DFT results

Task: estimate the r2SCAN result for F3 Y1 (Pm-3m, no. 221).
Answer: F_vib(50 K) 42 meV atom⁻¹, F_vib(100 K) 38 meV atom⁻¹, F_vib(200 K) 20 meV atom⁻¹, F_vib(298 K) -7 meV atom⁻¹, F_vib(600 K) -131 meV atom⁻¹ and F_vib(1000 K) -353 meV atom⁻¹

Task: estimate the r2SCAN result for Cr1 Cu1 Mn1 S4 (Imma, no. 74).
Answer: F_vib(50 K) 45 meV atom⁻¹, F_vib(100 K) 43 meV atom⁻¹, F_vib(200 K) 31 meV atom⁻¹, F_vib(298 K) 9 meV atom⁻¹, F_vib(600 K) -97 meV atom⁻¹ and F_vib(1000 K) -296 meV atom⁻¹

Task: estimate the r2SCAN result for Ag1 O2 Sr1 (C2/m, no. 12).
Answer: F_vib(50 K) 46 meV atom⁻¹, F_vib(100 K) 43 meV atom⁻¹, F_vib(200 K) 28 meV atom⁻¹, F_vib(298 K) 4 meV atom⁻¹, F_vib(600 K) -110 meV atom⁻¹ and F_vib(1000 K) -319 meV atom⁻¹

Task: estimate the r2SCAN result for Ca3 N3 Nb1 (Cmcm, no. 63).
Answer: F_vib(50 K) 55 meV atom⁻¹, F_vib(100 K) 54 meV atom⁻¹, F_vib(200 K) 43 meV atom⁻¹, F_vib(298 K) 24 meV atom⁻¹, F_vib(600 K) -73 meV atom⁻¹ and F_vib(1000 K) -259 meV atom⁻¹